Computed values

Crystal, Space group, Case, Theory, Remark, Result
copper, #225, "cleavage along a (111) plane doped with In at Cu sites, 18.09 In per nm² or 1 per primitive cell of the plane, neutral cell, cut between atomic planes 2.06 Å apart", r2SCAN, -, rigid-body separation energy E_sep at a crack opening of 0.25 Å 0.101 J m-2; rigid-body separation energy E_sep at a crack opening of 0.38 Å 0.193 J m-2; rigid-body separation energy E_sep at a crack opening of 0.45 Å 0.244 J m-2; rigid-body separation energy E_sep at a crack opening of 0.65 Å 0.378 J m-2; rigid-body separation energy E_sep at a crack opening of 0.9 Å 0.522 J m-2; rigid-body separation energy E_sep at a crack opening of 1.4 Å 0.742 J m-2
Ge–H bond of the Ge cluster Ge(GeH₃)₃–H oxidized by aqueous H₂O₂ in the presence of NH₃, -, "3 further explicit waters, etchant at 1 mol/L, its parts already together, one-step oxidation", r²SCAN-D4/SMD//B3LYP-D4, this method missed its lab check, "Gibbs free energy of the reactant complex relative to the separated reactants at 25 °C 24.9 kJ/mol; activation Gibbs energy ΔG‡ with respect to separated reactants, Ge–O and H–O bonds forming, Ge–H and O–O bonds breaking, H transfer, 25 °C 86.4 kJ/mol; free energy of the product complex with respect to the isolated reactants at 25 °C -326.1 kJ/mol"
*Si₂H₆ + *I → *SiH₃SiH₂ + *HI over Si-terminated TiSi(210) (cell axes b < c < a), -, -, harmonic transition-state theory on r²SCAN+rVV10//rev-vdW-DF2, "the same calculation in rev-vdW-DF2 missed its lab check on barriers; only an estimate, as no saddle converged", log10 of the reverse reaction rate per site in s⁻¹ at unit coverages and 300 °C 8.9
the reaction AlH(CH3)2* → AlH(CH3)* + CH3* on Al/Ir-terminated IrAl(110) precovered with 9.8 F per nm², -, 1.02 nm² cell, rev-vdW-DF2, "this method missed its lab check on clean surfaces' barriers; the layer has a lower arrangement that the search missed; the saddle has no imaginary mode on a rigid slab; the surface itself rearranges; the layer rearranges into a higher form than its reference, and a lower one may exist; the search may have missed a lower arrangement of the layer; may include a further rebuilding of the surface; the clean surface was searched harder than the layer; the clean surface's value is doubtful", "transition-state destabilisation relative to the clean surface, both energies referenced to the gas (positive = less stable) -1.39 eV"
amorphous InGaZnO_x (In/Ga/Zn molar ratio 3/2/1), -, "Ga atom (neighbours O at 1.85, 1.91, 1.99, 2.00 and 2.02 Å; nearest metal In at 3.04 Å; 2.62 Å from the defect) at interstitial H (charge +1; as a hydroxyl; nearest metals In at 2.6 Å, In at 2.6 Å, Ga at 2.6 Å, Ga at 2.7 Å and In at 3.0 Å)", r2SCAN, "not checked against measurements; a learned potential made the glass; without the cell's charged background, about 0.2 eV higher per unit of positive charge; with the core hole its sign may differ", "Ga 1s binding energy shift in the initial-state approximation, relative to the Ga mean in the pristine film 0.07 eV; initial-state contribution to the Ga 1s binding energy shift, referenced to the same atom with no defect present 0.51 eV"
a regular Si-O bond near the interface of HfO2 on Si(001), -, "0.4 Å into the Si from interface 1, the upper (001) face of Si against HfO2, total charge 0, reaction: Si-O + H2 → Si-H + H-O", RPBE, one path at one site in one model; not checked against measurements, barrier for the forward reaction 2.07 eV; reverse energy barrier 0.09 eV; reaction energy 1.98 eV
Ni(CH₂CHCH₂)₂ + AlH(CH₃)₂ reaction Ni(CH₂CHCH₂)₂(g) + 11 AlH(CH₃)₂(g) → NiAl₃(s) + 2 Al(CH₂CHCH₂)(CH₃)₂(g) + 6 Al(CH₃)₃(g) + 11/2 H₂(g), -, -, RPBE//rev-vdW-DF2, "this method missed its lab check, putting depositions too far uphill", "ΔE_el for the reaction -6.62 eV; free energy change of the reaction at 200 °C, 1 bar of each gas -6.08 eV; free energy change of the reaction at 300 °C, 1 bar of each gas -6.04 eV; free energy change of the reaction at 400 °C, 1 bar of each gas -5.99 eV"
amorphous In-Ga oxide (In:Ga = 1:5), -, "O atom (bonded to 1 In and 2 Ga at 1.86 to 2.07 Å), defect-free, quenched sample 4", HSE06 on r²SCAN geometries, such values missed their lab check; a learned potential made the glass, ¹⁷O quadrupolar coupling constant C_Q 5.75 MHz
nitrogen on the oxygen site with added hydrogen near the interface of a-Al₂O₃ on a-InGaZn₄O₇, -, 2.2 Å into the amorphous InGaZn4O7 from interface 1, HISS, one site in one model; not checked against measurements, "detachment energy of hydrogen as a free atom, with the charge state staying at 0 4.23 eV; H binding energy with E_F at the conduction band edge of a-InGaZn₄O₇ (free-atom reference, positive = bound) 3.16 eV"
otherwise unpassivated AlN(101̄0) surface, -, "reaction NH2* + H* → NH* + H2(g) (elimination from an adsorbed fragment; the group's H leaves with the other site's H) at two bonded surface atoms (Al-NH2 and N-H), 1.23 nm² cell", r²SCAN+rVV10, a structure isn't fully relaxed; the surface rearranged as it relaxed, "R(H-H) in the transition-state geometry, new bond 0.82 Å; TS bond length of the shorter of the two N–H bonds that are cleaved 1.87 Å; R(N-H) in the transition-state geometry, longer of the two bonds broken 1.87 Å; minimum possible magnitude of the imaginary frequency at the saddle point 638 1/cm"
germanium, -, "pair made of substitutional Ga and substitutional Al (Ga(Ge)–Al(Ge)), net spin 1 μB at charge -1 and 0 μB at charge -2", HISS, the pair isn't bound at some charges; such values missed their lab check, vertical emission energy for radiative electron capture at charge state -1 0.44 eV; Franck-Condon photoionization energy for hole release from charge -1 0.63 eV
amorphous Ga-Zn-O with Ga:Zn = 1:5, -, "O atom (bonded to 1 Ga and 3 Zn; 2.81 Å from the defect) at an O vacancy holding two H (charge 0; as two H on metals; the missing O was bonded to 4 Zn; nearest metals Zn at 2.0 Å, Zn at 2.1 Å, Zn at 2.4 Å, Zn at 2.8 Å and Zn at 2.9 Å)", r2SCAN, such values missed their lab check; a learned potential made the glass; includes a lasting rearrangement of the glass, ¹⁷O quadrupolar coupling constant C_Q 4.06 MHz; η_Q 0.76
Zn on Hf's site near the interface of amorphous HfO2 on amorphous InGa3Zn2O8, -, "1.0 Å into the amorphous HfO2 from interface 1, at a site bonded to 5 O", HSE06, one site in one model; a metastable level; involves a charge at which the stack's own anions bond to each other; this method missed its lab check; includes rebonding, "1D configuration coordinate offset ΔQ, charge states 0/-1 7.5 amu^½ Å"
amorphous InGaZnO_x (In/Ga/Zn molar ratio 5/1/3), -, "H atom (of a hydroxyl; nearest O at 0.995 and 1.73 Å; its O has Zn at 2.05 Å (which has 5 O), In at 2.15 Å (5 O), In at 2.21 Å (5 O)) at interstitial H (charge -1; as a hydroxyl; nearest metals In at 2.5 Å, In at 2.5 Å, Zn at 2.5 Å, In at 2.6 Å and In at 2.7 Å)", r2SCAN, "such values missed their lab check, which had only other elements; a learned potential made the glass; it may ionize in a larger cell; metals trap two of the electrons, and in HSE06 such forms are almost never as stable as charge +1; includes a lasting rearrangement of the glass", ²H quadrupole coupling constant C_Q 0.199 MHz; η_Q 0.04
Si₃H₈* → SiH₃SiHSiH₃* + H* step on Si-terminated NiSi₂(111) at a CH₂CHCH₂ precoverage of 5.2 nm⁻², -, 1.15 nm² cell, rev-vdW-DF2, "this method missed its lab check on clean surfaces' barriers; the layer has a lower arrangement that the search missed; the surface itself rearranges; the layer rearranges into a lower form than its reference; the search may have missed a lower arrangement of the layer; the barrier may be too low, as DFT didn't follow the whole path", TS energy vs. gas-phase reactant 0.93 eV
amorphous InGaZnO_x (In/Ga/Zn molar ratio 1/4/1), -, "Ga atom (bonded to 4 O at 1.82 to 1.88 Å) (the higher in coupling of 2 such), defect-free, quenched sample 8", r2SCAN, such values missed their lab check; a learned potential made the glass, C_Q (e²qQ/h) of ⁷¹Ga 12.7 MHz; η_Q 0.41
Cu-site B in amorphous Cu₅₀Zr₅₀, -, mean over sites, RPBE on r²SCAN geometries, not checked against measurements; a learned potential made the glass; only 2 sites gave a value; sites were chosen for an easy hop of the host's atom, jump barrier into an adjacent copper vacancy 1.15 eV
zinc blende Al0.75Sc0.25N with P on 2.08% of the anion sites, -, "stress-free, one quasi-random Al36Sc12PN47 cell", r²SCAN+rVV10, -, mean Bader net atomic charge on aluminum 2.48 e; mean Bader net atomic charge on scandium 1.87 e; mean Bader net atomic charge on nitrogen -2.33 e; mean Bader net atomic charge on phosphorus -2.35 e
C substituted for Si in the Σ5 (CSL) (210)[001] symmetric tilt grain boundary of Si (diamond structure), -, "substituting for Si 1.9 Å from the boundary plane, charge 0, one solute atom per 0.99 nm²", r2SCAN, not checked against measurements, impurity segregation energy with respect to the substitutional position in bulk Si (negative = attractive) -0.23 eV
surface step RuCl₂(CO)₃* + Si* → RuCl(CO)₃* + SiCl* on an Ru(0001) slab carrying 12.6 preadsorbed Si atoms per nm², -, 1.59 nm² cell, rev-vdW-DF2, "this method missed its lab check on clean surfaces' barriers; the layer has a lower arrangement that the search missed; the barrier may be far too high, as the path may not begin at the reactant's lowest pose; the search may have missed a lower arrangement of the layer; the clean surface's cell may differ in width; the clean surface's value is doubtful", "transition-state destabilisation relative to the clean surface, both energies referenced to the gas (positive = less stable) 2.43 eV"
low-density amorphous InGaZnO₄ (mass density 4.75 g/cm³) containing an O_i defect, -, "at a site where it rests at charge 0 as a peroxide ion, with O bonded to Ga at 1.90 Å, In at 2.28 Å, and O bonded to Zn at 2.15 Å, In at 2.25 Å, In at 2.26 Å", HISS, "a learned potential made the glass; not checked against measurements, and a related check on crystals missed; one site in one model; includes a lasting rearrangement of the glass", (0/2-) defect level below the bottom of the conduction band 1.59 eV
CFO on Pt(111), -, -, rev-vdW-DF2, -, "d(C_ads–Pt_surf), shortest 1.98 Å; O-C bond length of the adsorbed species 1.19 Å; C-F bond length of the adsorbed species 1.37 Å"
rhenium, #194, "in shear on (10-10) along [-12-10], other stresses relaxed", r2SCAN, "in r2SCAN the structure is unstable, or nearly so, even before it's strained", shear modulus G at small strain 171 GPa
gallium arsenide, -, "pair made of a Li interstitial and a Mg-for-Ga substitution (Liᵢ–Mg(Ga)), charge 0, atom: As with 3 Ga at 2.45 to 2.46 Å, 1 Li at 2.48 Å and 1 Mg at 2.60 Å, 2.5 Å from the defect", r2SCAN, -, As Bader charge q (ground state) -1.08 e; Δq_Bader(As) relative to the pristine bulk -0.41 e
cubic zinc blende Zn₀.₆₇Mg₀.₃₃O with Se replacing 2.08% of the anions, -, "stress-free, one quasi-random Zn32Mg16O47Se cell", r²SCAN+rVV10, -, effective coordination number (ECN) of Zn 3.9; average bond length of Zn 1.975 Å; effective coordination number (ECN) of Mg 4.0; average bond length of Mg 1.965 Å; effective coordination number (ECN) of O 4.0; average bond length of O 1.970 Å
Ta substituting for Co at the coincidence interface of Si-terminated CoSi2(111) with Ta-terminated WC-type TaN(0001), -, "substituting for Co 1.4 Å from the interface plane, one solute atom per 0.86 nm², matched at 7:12 surface cells, rotated by 10.9°, TaN strained by -2.2% and -2.2%", r2SCAN, "not checked against measurements; an idealized interface, with no sites tried inside the TaN", "segregation energy from its most stable form, off the lattice sites beside an empty Co site, in bulk CoSi2 (negative if bound) -1.06 eV"
"missing O atom with F added, near the boundary of amorphous HfO₂ on amorphous InGaZnO₄", -, 2.0 Å into the amorphous InGaZnO4 from interface 2, r2SCAN, one site in one model; shallow levels aren't counted, stable charge state across the a-InGaZnO₄ band gap 1 e
P21/c Hf₀.₅Zr₀.₅O₂ with 12.5% of the cations replaced by Ce, -, "clamped to the polar phase's (111) plane at +2% biaxial strain, in its own lowest orientation, one quasi-random Hf14Zr14Ce4O64 cell", r²SCAN+rVV10, not checked against measurements, total energy relative to the ferroelectric orthorhombic (Pca2_1) film 4.7 meV per formula unit
ordered Hf₀.₅Zr₀.₅O₂, #7, "pair made of the O vacancy and a Si-for-Hf substitution (V(O)–Si(Hf)), on the O site with 2 Hf + 1 Zr neighbours at a mean 2.11 Å, net spin 0 μB at charge +2 and 1 μB at charge +1", DD-r²SCAN, "one charge is never the lowest (negative U); such barriers missed their lab check, and real ones can be far lower", Marcus barrier for electron capture in charge state +2 0.06 eV
an O vacancy near the interface of orthorhombic Hf0.5Zr0.5O2(100) on amorphous Al2O3, -, "3.9 Å into the amorphous Al2O3 from interface 2, at a site bonded to 3 Al", HSE06, one site in one model, total spin magnetisation in charge state +2 0.00 μ_B; closest Al–Al distance across the vacancy at charge +2 3.09 Å
amorphous InGaZnO_x (In/Ga/Zn molar ratio 1/1/4), -, "Zn atom (bonded to 4 O at 1.92 to 2.05 Å) (the lower in coupling of 2 such), defect-free, quenched sample 5", HSE06 on r²SCAN geometries, such values missed their lab check; a learned potential made the glass, ⁶⁷Zn quadrupolar coupling constant C_Q -17.2 MHz
h-boron nitride, -, "pair made of B on the N site and B on the N site (B(N)–B(N)), at the measured lattice, charge -1, spin 1/2, about Cs symmetry, nucleus: B with 4 B at 1.56 to 1.82 Å, part of the defect and with the most spin, mean of 2 alike", HSE06, in a test radical the isotropic part was over 25% off the all-electron value, principal ¹¹B hyperfine coupling constant of smallest magnitude -17.6 MHz; principal ¹¹B hyperfine coupling constant with the second-largest absolute value -19.1 MHz; ¹¹B principal hyperfine component A_zz (largest in magnitude) 20.2 MHz; core-polarization contribution to the ¹¹B isotropic hyperfine coupling constant -16.7 MHz